Computed values

compound & system & functional & remark & result \\
\hline
dried amorphous SiO2, with strained, exposed Si and 1.4 free OH per nm² & reaction O-H* + InMe3 → O-InMe2* + CH4 (first ligand exchange), 1.45 nm² cell & HSE06-D3(BJ)//r2SCAN+rVV10 with a CCSD(T) cluster correction & r2SCAN+rVV10 missed its lab check on barriers; may bind too strongly, as part of the slab is held; one patch of a glass that a learned potential made & transition-state energy above the adsorbed reactants 0.67 eV; overall barrier height including desorption, max(Ej − Ei) over all states i and later states j 0.67 eV \\
otherwise H-terminated Si(001)-(2×1) & reaction CH3* + H* → CH4(g) (recombinative desorption) at facing atoms of two dimer rows (Si-CH3 and Ge-H), A_cell = 2.36 nm² & HSE06-D3(BJ)//r2SCAN+rVV10 with a ωB97M-V cluster correction & r2SCAN+rVV10 missed its lab check on barriers & energy barrier 3.38 eV \\
Si3N4(0001) (β phase) covered by NH2 at 6.0 per nm² and NH at 6.0 per nm² & etch step (*N)2Si(OH)2 + H2O(g) + NH3(g) → (*N)Si(OH)3 + *NH + NH3(g) (H2O breaking the Si-N back bond, with NH3 as the proton's relay; once the site has reacted with 1 H2O; the site also has a dative bond to *NH2), 1.50 nm² slab cell & ωB97M-V//r2SCAN+rVV10 with a CCSD(T) cluster correction & r2SCAN+rVV10 missed its lab check on barriers; a barrierless path may exist; a higher saddle may lie on the way; a lower path may exist; other bonds change too; the saddle covers only a later part of the step & ΔE‡ relative to the adsorbed state 2.74 eV; ETS relative to the separated reactants 1.82 eV \\
Ge(110), with one H on each top Ge atom & etch step (*Ge)(*GeH)2GeCl + HCl(g) → (*GeH)2GeCl2 + *GeH (HCl breaking the Ge-Ge back bond), 1.36 nm² cell & HSE06-D3(BJ)//r2SCAN+rVV10 & r2SCAN+rVV10 missed its lab check on barriers & intrinsic activation barrier (referenced to the adsorbed reactants) 1.98 eV; ETS (relative to separated reactants) 1.75 eV; reverse activation energy 1.77 eV \\